With r2SCAN+rVV10, from the Fermi surface, we obtain for TaAu3 [I4/mmm] an average plasma frequency of 4.42 eV.
Calculations on Pd2PtHgIn2 [Pmc21, orthorhombic] with r2SCAN yield a density ρ of 13.20 g/cm3, an E_hull (compound itself excluded from the hull) of 82 meV atom⁻¹, a cohesive energy E_c of 3.61 eV per atom and an electronic DOS g(E_F) of 0.34 per eV per atom.
With r2SCAN, we obtain for the (0001) face of SrErS2 [R-3m, rhombohedral] a specific surface energy of 0.9 J/m².
Calculations on YC [C2/m] with r2SCAN+rVV10, for the best-conducting or the mean polarisation (remark: above a zero of ε1 at 2.05 eV that is too damped to count) yield an energy ħω_pl of the lowest plasma resonance (highest-conductivity or mean polarisation) of 13.69 eV.
With HSE06 with independent particles, at long wavelengths, we obtain for Bi2MnFeO6 [P1, triclinic] (wavelength: 193) a HSE06 independent-particle refractive index in the long-wavelength limit of 2.35 and a long-wavelength birefringence in the independent-particle approximation with HSE06 bands of 0.111.
Calculations on GdTiMoO6 [Pna21, orthorhombic] with r2SCAN+U, with HSE06's ε∞ yield a highest zone-centre vibrational frequency including the LO shift of 841 1/cm and a highest principal index of refraction of 2.39.
Calculations on indium monosulfide (InS) [Immm, orthorhombic] with r2SCAN yield an enthalpy of formation of -0.7 eV per atom. When InS (Pnnm) is measured, the formation enthalpy is -33 kcal/mol (298 K).
With revTPSS, we obtain for ScCo4In [F-43m, cubic] an enthalpy of formation of -0.2 eV per atom.
With r2SCAN+rVV10, we obtain for In4AsP3 [Amm2] a bulk modulus K of 68 GPa.
With r2SCAN+U, we obtain for Zn2W3O8 [P213, cubic] a κ_L along a at room temperature (BTE, r2SCAN+U) of 7.31 W/(m·K), a lattice contribution to the thermal conductivity along b at room temperature (Peierls–Boltzmann equation, r2SCAN with a Hubbard U correction) of 7.31 W/(m·K), a r²SCAN+U Boltzmann transport lattice thermal conductivity κ_lat along [001] at room temperature of 7.31 W/(m·K), a largest principal value of the r2SCAN+U BTE lattice thermal conductivity tensor at room temperature of 7.31 W/(m·K), a r2SCAN+U BTE phonon MFP at 50% thermal conductivity accumulation at room temperature of 129.9 nm and an average lattice thermal conductivity of the isotopically pure crystal at room temperature (BTE, r2SCAN+U) of 7.35 W/(m·K).
With r2SCAN, we obtain for K6AlO3 [P-1, triclinic] an enthalpy of formation of -1.5 eV per atom.
Calculations on SrCu9Zn4 [I4/mcm, tetragonal] with phonons alone in r2SCAN, at 300 K yield an electron mean free path λ at room temperature (r2SCAN) of 10.9 nm.